Simulation summary

PBEsol on HSE06 geometries predicts that Ti incorporated on the Si sublattice (Ti<sub>Si</sub>) in 4H-carborundum (4H host, S = 1/2 center on the quasi-cubic silicon lattice site, net charge -1, near-C1 geometry) (remark: not fully relaxed; sensitive to the k-mesh) has a net spin on all the C atoms of 0.17 electrons, a net spin on all the Si atoms of 0.28 electrons and a net spin on all the Ti atoms of 0.55 electrons.